First-principles data

With r2SCAN+rVV10, we obtain for a free-standing (112) slab of tetragonal (P42/nmc) Hf0.5Zr0.5O2 with 8 cation layers (indices defined for lattice constants 3.6, 3.6, 5.2 Å, hafnium and zirconium occupying alternate planes, double-sided adsorption with 1 HF per side in a 37 Å² cell) (remark: not checked against measurements; it may have no barrier to the lower form; sensitive to the arrangement of H; only metastable; the k-mesh can miss a band edge) an electron affinity χ referenced to the bulk CBM on the side with the higher vacuum level of 3.91 eV and an electron affinity E_vac − EC (bulk EC, lower of the two faces' vacuum levels) of 3.81 eV.
Calculations on the reaction SnCl4(g) → SnCl3* + Cl* (dissociative adsorption) at two bonded surface atoms (bare Si and bare Si) on otherwise H-saturated Si(110) (1.25 nm² surface cell) with HSE06-D3(BJ)//r2SCAN+rVV10 (remark: not checked against measurements) yield a reaction energy from separated reactants to product of -3.38 eV.
Calculations on CoI2 adsorbed on Al/Co-terminated CoAl(110) with rev-vdW-DF2 yield a ΔZPE of adsorption of 0.02 eV, a Bader charge on the adsorbate (net) of -1.06 e, a ΔΦ upon adsorption (1 adsorbate per 0.91 nm²) of -0.51 eV and a highest unscaled harmonic adsorbate frequency ω_max of 230 cm-1.
Calculations on the Σ5 (210)[001] symmetric tilt grain boundary in θ-CuAl2 with RPBE (remark: not checked against measurements) yield a W_sep (work of separation) of 1.71 J m-2.
With HSE06 (partly with r2SCAN force constants) + T-matrix and Boltzmann transport, we obtain for C on O's site in wurtzite ZnO in P63mc (neutral, 2 unpaired electrons, 1e20 defects/cm³) (remark: the same calculation in r2SCAN missed its lab check; leaves out scattering by the defect's spin or reorientation; the change in the bonds probably reaches beyond the atoms calculated; from a small supercell, whose images affect the defect strongly) an average phonon-defect scattering rate at 1.5 THz of 21 ns⁻¹, an average phonon-defect scattering rate at 2 THz of 48 ns⁻¹, an average phonon-defect scattering rate at 3 THz of 37 ns⁻¹ and an average phonon-defect scattering rate at 4 THz of 23 ns⁻¹.
Calculations on an O atom (bonded to 1 In, 1 Ga and 2 Zn; 3.99 Å from the defect) at interstitial H (charge -1; as a hydroxyl; nearest metals Ga at 2.4 Å, Zn at 2.5 Å, Ga at 3.1 Å, Ga at 3.6 Å and Zn at 3.6 Å) in amorphous InGaZnO4 of low density (5.24 g/cm³) with LAK on r2SCAN geometries (remark: such values missed their lab check; a learned potential made the glass; it may ionize in a larger cell; metals trap two of the electrons, and in HSE06 such forms are almost never as stable as charge +1; includes a lasting rearrangement of the glass) yield an oxygen-17 quadrupolar coupling C_Q of -1.83 MHz.
With r²SCAN, we obtain for the Σ99 (7 7 10)[1-10] symmetric tilt grain boundary in bcc W (remark: not checked against measurements) a work of separation W_sep to relaxed, clean crystal surfaces of 5.24 J m-2 and a bulk W_sep on the GB planes of 7.80 J m-2.
With HISS, we obtain for F on N's site next to a vacancy of Ga in wurtzite GaN in P63mc (net spin 1 μB at charge +2 and 2 μB at charge +1) (remark: the spin is unsure; may be a broken-symmetry spin state; other motions may carry the capture; such barriers missed their lab check, and real ones can be far lower) a Marcus barrier for conduction-band electron capture by the +2 charge state of 1.86 eV.
Calculations on the reaction O-H* + HfCl4 → O-HfCl3* + HCl at a full inhibitor layer of pivalic acid (bound by tBuCOOH + OH* → C5H9O2* + H2O; 2.8 per nm²), less one molecule per cell, on amorphous SiO2 with 4.1 OH per nm² (1.45 nm² cell) with r2SCAN+rVV10 (remark: not checked against measurements; one patch of a glass that a learned potential made; the slab has a lower form) yield an apparent activation energy relative to the separated reactants of -0.65 eV, an ETS − EIS, with the adsorbed state as initial state (IS) of 0.54 eV, a change in transition-state energy due to the inhibitor (inhibited − uninhibited, most favorable site on each) of 0.09 eV, a reaction energy from the separated reactants to the adsorbed products of -1.00 eV and an overall reaction energy, separated reactants to separated products of -0.54 eV.
With r²SCAN, we obtain for Ge-doped SnO2 (P42/mnm, 4.17% of Sn sites substituted, 1.1×10²¹ cm⁻³) (neutral dopants arranged periodically, fixed undoped r2SCAN cell, without spin-orbit interaction) (remark: the same calculation in HSE06 missed its lab check) a calculated Δ(EC − EV) on doping for the host-like band edges of -0.136 eV.
With GGA-PBEsol, we obtain for the polar Pca2₁ phase of HfO2 with 6.25 cat.% Si and 6.25 cat.% Ce (stress-free, one Hf28Si2Ce2O64 SQS, monodomain, 1 = long axis, 3 = polarization direction with fluorite as the nonpolar reference) (remark: not checked against measurements) an elastic constant C11 of 291 GPa, an elastic constant C22 of 331 GPa, an elastic constant C33 of 340 GPa, an elastic constant C23 of 109 GPa, an elastic constant C13 of 95 GPa and an elastic constant C12 of 111 GPa.
With RPBE//rev-vdW-DF2, we obtain for RhI3* on the Si-terminated RhSi(011) surface (MnP structure type, axes b < a < c) (remark: the same calculation in rev-vdW-DF2 missed its lab check on binding energies) an adsorption free energy in the harmonic approximation at 200 °C and 10 Pa of -2.03 eV, an adsorption free energy in the harmonic approximation at 300 °C and 10 Pa of -1.74 eV and an adsorption free energy in the harmonic approximation at 400 °C and 10 Pa of -1.46 eV.
With r2SCAN + harmonic transition-state theory, we obtain for threefold-coordinated Si atom bonded to two N and one O, close to the Si2N2O/Si(001) interface (3.4 Å into the amorphous Si2N2O from interface 2, total charge 0, reaction: Si-H + HF → Si-F + H2) (remark: one path at one site in one model; only H's modes are counted; no tunnelling; not checked against measurements) a KIE (kH/kD) of the reverse reaction at 125 °C of 1.3 and a KIE (kH/kD) of the reverse reaction at 400 °C of 1.6.
With HSE06 on r2SCAN geometries, we obtain for an In atom (bonded to 5 O at 2.03 to 2.41 Å) in amorphous In-Ga-Zn-O (In:Ga:Zn = 4:1:1) (quenched sample no. 3, free of defects) (remark: such values missed their lab check, which had only other elements; a learned potential made the glass) a nuclear quadrupole interaction constant C_Q(¹¹⁵In) of -344 MHz.
Calculations on HF-treated amorphous Al2O3 (bare before treatment, 7.2 HF/nm² adsorbed) (1.11 nm² surface cell) with HSE06//r2SCAN+rVV10 (remark: a rebuilt layer, which a real surface needn't reach; one patch of a glass that a learned potential made) yield a valence band edge of the top half of the slab, referenced to the vacuum level of -8.77 eV and a conduction band edge of the slab's upper half on the absolute (vacuum) scale of -2.41 eV.
With scalar-relativistic LDA, we obtain for the isolated neutral Ga–Nb diatomic system (lowest electronic state found, relative to the separated-atom limit) (remark: not checked against measurements) a pair interaction energy at an interatomic distance of 0.7 Å of 590.5 eV, a pair interaction energy at an interatomic distance of 0.8 Å of 348.7 eV, a pair interaction energy at an interatomic distance of 0.9 Å of 216.4 eV, a pair interaction energy at an interatomic distance of 1 Å of 137.8 eV, a pair interaction energy at an interatomic distance of 1.1 Å of 88.35 eV and a pair interaction energy at an interatomic distance of 1.2 Å of 56.68 eV.
With scalar-relativistic MP2, we obtain for the isolated neutral Si–Sc diatomic system (lowest electronic state found, classical scattering, repulsive part of the potential, vs. center-of-mass energy) (remark: not checked against measurements) a σMT(E = 100 eV) of 3.25 Å², a σMT(E = 300 eV) of 1.85 Å², a σMT(E = 1000 eV) of 0.799 Å² and a σMT(E = 3000 eV) of 0.352 Å².
Calculations on the W adatom on the S side of free-standing monolayer Janus 2H-WSSe with HSE (remark: the same atoms are lower as another defect; not checked against measurements) yield a neutral-state formation energy with body-centred cubic tungsten as the reference phase of 6.22 eV.
Calculations on the reaction of Ni(tmeda)Cl2* with Al(CH3)3* to form Ni(tmeda)Cl* and Al(CH3)3Cl* on Al/Ni-terminated NiAl(110) (tmeda: tetramethylethylenediamine) with harmonic transition-state theory on rev-vdW-DF2 (remark: this method missed its lab check on barriers; close to its periodic image, so may depend on the cell's size; the path may rise further; only an estimate, as no saddle converged; further bonds break past the saddle) yield a log10 of the forward rate constant in site⁻¹ s⁻¹ at 200 °C and unit coverages of 8.8, a log10 of the forward rate constant in site⁻¹ s⁻¹ at 300 °C and unit coverages of 9.3, a log10 of the forward rate constant in site⁻¹ s⁻¹ at 400 °C and unit coverages of 9.7 and a log10 of the reverse rate coefficient in s⁻¹ per surface site at 300 °C, for unit coverages of the reacting species of 3.3.
Calculations on Ga-doped Si (Fd-3m, 9.2×10²⁰ cm⁻³, 1.85 at.% substitutional Ga) (neutral dopants arranged periodically, fixed undoped r2SCAN cell, without spin-orbit interaction) with HSE06 on r2SCAN geometries (remark: not checked against measurements) yield a ΔE_VBM (doped minus undoped, host cores aligned) of 0.212 eV, a spectral weight retained by the valence band edge of 89 %, a gallium character of the valence band edge of 8.2 %, an EC(doped) − EC(undoped) with the host cores aligned of 0.066 eV, a Bloch spectral weight of the CB edge of 99 % and a projection of the CBM state onto Ga of 1.6 %.
With r2SCAN with spin–orbit coupling, we obtain for Li2La2Ge3 in Cmcm (r2SCAN structure, axes a < c < b) an areal ballistic conductance for transport normal to the (001) plane of 0.107 ×10¹⁵ S/m², an areal ballistic conductance for transport normal to the (100) plane of 0.106 ×10¹⁵ S/m², an areal ballistic conductance for transport normal to the (010) plane of 0.0536 ×10¹⁵ S/m², an areal ballistic conductance for transport normal to the (110) plane of 0.105 ×10¹⁵ S/m², an areal ballistic conductance for transport normal to the (101) plane of 0.108 ×10¹⁵ S/m² and an areal ballistic conductance for transport normal to the (011) plane of 0.103 ×10¹⁵ S/m².
With ωB97X-D3(BJ), we obtain for gaseous IrH2 (name: iridium dihydride) a harmonic vibrational frequency of mode 1 of 3 (ascending order) of 705 cm-1, a harmonic vibrational frequency of mode 2 of 3 (ascending order) of 2372 cm-1 and a harmonic vibrational frequency of mode 3 of 3 (ascending order) of 2416 cm-1.
With r2SCAN+rVV10, we obtain for Pca21-phase Hf0.5Zr0.5O2 doped with 6.25% Gd and 3.12% Si (cation-site basis) and containing 1.56% compensating O vacancies (O-site basis) (cell and ions relaxed to zero stress, single Zr15Hf14Gd2SiO63 SQS cell) a volume/cation of 33.88 Å^3 and an average polar anion displacement relative to the fluorite structure of 0.247 Å.
Calculations on dissociative ionization of gaseous GeFI2 into GeI2 + F⁺ + 2 e⁻ by electron impact with B2GP-PLYP-D3(BJ)//ωB97X-D3(BJ) (remark: not checked against measurements) yield a thermodynamic threshold energy at 0 K of 20.79 eV.
With transition-state theory on r2SCAN+rVV10, we obtain for (cyclopentadienyl)tris(dimethylamido)hafnium adsorbed on a full inhibitor layer of hexafluoroacetylacetone (enol) (bound by Hhfac → C5HO2F6* + ½ H2; 2.7 per nm²), less one molecule per cell, on bare Cu(111) surface (1.48 nm² supercell, gas pressure 10 Pa) (remark: not checked against measurements; the inhibitors move aside, over an unknown barrier; with estimated vibrations) a common logarithm of the fraction of sites occupied by the intact molecule at equilibrium at 250 °C, disregarding reactions of -4.1.
Calculations on gaseous ZnEt(NEt2) (name: (diethylamido)(ethyl)zinc) with binary-encounter-Bethe (BEB) theory on Hartree-Fock orbitals with an ωB97M-V threshold (remark: not checked against measurements) yield a ⟨σ_ion v⟩ for Maxwellian electrons at kT_e = 2 eV of 8.3e-16 m³/s, a ⟨σ_ion v⟩ for Maxwellian electrons at kT_e = 3 eV of 5.1e-15 m³/s, a ⟨σ_ion v⟩ for Maxwellian electrons at kT_e = 5 eV of 2.9e-14 m³/s and a ⟨σ_ion v⟩ for Maxwellian electrons at kT_e = 10 eV of 1.5e-13 m³/s.
With HSE, we obtain for the Cl_As defect in zinc-blende gallium arsenide (charge +1, spin 1/2, about C3v symmetry, nucleus: As with 4 Ga at 2.45 Å, 6.16 Å from the atom with the most spin, mean of 3 alike) (remark: this charge is never the stable one; the isotropic part lacks core polarization; in a test radical the isotropic part was over 25% off the all-electron value) a Fermi contact hyperfine constant of ⁷⁵As of 82.2 MHz and an axial component T of the As-75 hyperfine tensor (A∥ = a_iso + 2T) of 6.16 MHz.
With HSE06 ΔSCF on r2SCAN+rVV10 geometries, we obtain for a surface Hf atom (bonded to 6 O, and to I of the adsorbate; 3.2 Å below the adsorbate-free surface's top heavy atom) beside reacted HI (split into I (on Hf) and H (on O)) on am-HfO2 with a surface OH concentration of 6.7 per nm² (surface concentration Γ = 0.84 nm⁻²) (remark: its lab check passed, but had no case like this; one small patch, and a learned potential made the glass; its calibration, in a metal, may not carry over; other products may be lower; less sure for a transition metal in a compound) a Hf 4f7/2 core-electron binding energy (CEBE) from the adsorbate-free substrate's vacuum level on a scale anchored to one measured line of 20.75 eV.
Calculations on the etch step (*Si)2(*SiF)GeF + H(g) → (*Si)(*SiF)GeHF + *Si• (H• breaking the Ge-Si back bond, from the Ge side) on Si0.5Ge0.5(100)-2×1 capped with one F per dimer atom (one Ge at the site coordinated before the step to F at 1.74 Å and Si at 2.40, 2.41 and 2.46 Å, 1.22 nm² simulation cell) with r2SCAN+rVV10 (remark: not checked against measurements; one random arrangement of the alloy; other bonds change too) yield a reaction energy relative to the separated reactants of -1.51 eV.
With r2SCAN ΔSCF on r2SCAN+rVV10 geometries, we obtain for a C atom (in C4H10NSi; bonded to 2 H and C, and to 2 Ru of the surface) of reacted SiH3(NEt2) (split into C4H10NSi (on Ru) and 3 × H (on Ru)) on pristine Ru(0001) (surface concentration Γ = 0.99 nm⁻²) (remark: not checked against measurements; other products may be lower) a core-level C 1s binding-energy shift (relative to C bonded to 3 H and C in gaseous SiH3(NEt2), after adding the adsorbate-free surface's work function) of -1.46 eV, an initial-state part of the C 1s shift (relative to C bonded to 3 H and C in gaseous SiH3(NEt2), after adding the adsorbate-free surface's work function) of 2.13 eV and a final-state (screening) part of the C 1s shift (relative to C bonded to 3 H and C in gaseous SiH3(NEt2), after adding the adsorbate-free surface's work function) of -3.59 eV.
Calculations on ClF3 on hydroxylated hexagonal La2O3(0001) at 10.0 OH nm⁻² (coverage 0.83 per nm², reacted: split into F2Cl (on La) and F (on La), 1 Cl-F bond opened) with ωB97M-V//r2SCAN+rVV10 (remark: not checked against measurements; one of several forms of this termination; the surface is metastable, as it has a lower form; other products may be lower) yield an energy change on reactive adsorption of the gas-phase molecule (negative if exothermic) of -5.16 eV.
With r2SCAN on r2SCAN+rVV10 geometries, we obtain for a surface Al atom (bonded to 3 N, and to F of the adsorbate; 0.1 Å above the adsorbate-free surface's top heavy atom; Al-N 1.84 to 1.92 Å, Al-adsorbate F 1.68 Å) beside reacted SF6 (split into F3S (on N) and 3 × F (on Al)) on clean (10-10)-oriented AlN surface (surface concentration Γ = 1.08 nm⁻²) (remark: other products may be lower) a net Bader charge of the aluminum atom in the ground state of 2.44 e and a Bader atomic charge q(Al) in the core-hole final state, hole charge counted of 2.79 e.